DFT results

reaction Ru(chd)(CO)* → Ru(CO)* + chd* on Ru(10-15), chd: 1,3-cyclohexadiene
functional: rev-vdW-DF2
remark: this method puts whole depositions too far uphill
reaction energy for separately adsorbed reactants and products: -0.29 eV

loss of one H atom from adsorbed CH₂CHCH to the Mo(110) surface, leaving CHCHCH* and H*
functional: RPBE//rev-vdW-DF2
remark: not checked against measurements
reaction energy for separately adsorbed reactants and products: -0.35 eV

a-SiO₂ with a surface OH coverage of 4.1 per nm², reaction O-H* + Hf(MeCp)2Me(OMe) → O-Hf(MeCp)2Me* + MeOH (Hf(MeCp)2Me(OMe) = methoxo(methyl)bis(methylcyclopentadienyl)hafnium) at a full inhibitor layer of butylphosphonic acid (bound by BuPO3H2 + OH* → PC4H10O3* + H2O; 3.4 per nm²), 1.45 nm² cell
functional: ωB97M-V//r²SCAN+rVV10
remark: not checked against measurements; a spectator ligand has slipped on or left its metal; one patch of a glass that a learned potential made; the slab has a lower form
energy of the adsorbed products relative to the separated reactants: 1.95 eV

a-Al₂O₃ with a surface OH coverage of 7.2 per nm², reaction O-H* + CoCp2 → O-Co(C5H5)* + CpH (CoCp2 = bis(cyclopentadienyl)cobalt), 1.11 nm² cell
functional: rev-vdW-DF2//r²SCAN+rVV10
remark: not checked against measurements; its electronic state is in doubt; one patch of a glass that a learned potential made; the slab has a lower form
energy of the separated products relative to the separated reactants: 1.44 eV
desorption energy E_des of the gas-phase product: 1.32 eV